DFT results

Calculations on C2 Nb3 Ta1(010) in Pmn2₁, no. 31 (film 10.9 angstroms in thickness) with HSE06 (remark: doubtful: it includes the strain energy of another functional's geometry) yield a surface energy σ of 3.5 J/m². Calculations on a free-standing 2D crystal of Hf1 Pt1 S6 Sn1 with HSE06 yield an ionization potential (IP) of 7.2 eV. With r2SCAN-L, we obtain for Au4 Ca1 Pd2 in I4/mmm, no. 139 a volume of 19 Å3/atom. With PET-OMat-S (machine-learned potential), we obtain for V_In[0] in Al1 As4 Ga2 In1 in C2/m, no. 12 (32-atom simulation cell, with respect to the elemental phases) a formation energy E_f of 0.9 eV. With PBEsol, we obtain for Sc2 Zn1(100) in I4/mmm, no. 139 (film 4.9 angstroms in thickness) a surface energy σ of 1.5 J/m². Calculations on Al4 As7 Ga4 Sb1 in Cm, no. 8 with r2SCAN yield a unit-cell parameter a of 26.55 Å, a lattice constant b of 4.055 Å and a c-axis lattice parameter of 7.023 Å. With HSE06, we obtain for Al2 Hf1 Pd3(101̄0) in P3̄m1, no. 164 (film 7.7 angstroms in thickness) an average DOS within approximately ±0.2 eV of the Fermi level of 0.392 states/eV per atom. With HSE06, we obtain for S_Br (site 2 of 2) in Br2 Cl1 Cs4 H1 in P2/m, no. 10 (substitution level 1/8) (remark: doubtful) a maximum atom-resolved spin moment of 0.899 Bohr magnetons. With r2SCAN, we obtain for As_O (site 2 of 3) in Ba6 F1 O5 in C2/m, no. 12 (substitution level 1/15) a ΔE_sub of 3.8 eV. With LDA, we obtain for Ag2 Cu1 Se4 Sn1(100) in I4̄2m, no. 121 (film 14.2 angstroms in thickness) a workfunction of 5.1 eV. Calculations on Bi1 Cs2 I6 In1 in R3̄, no. 148 with PBEsol (remark: without LO-TO splitting) yield a top zone-centre optical mode of 111 cm-1. Calculations on the (11-20) surface of SrCuP in P-6m2 (14.1 Å film) with r2SCAN yield a surface energy σ of 1.0 J/m².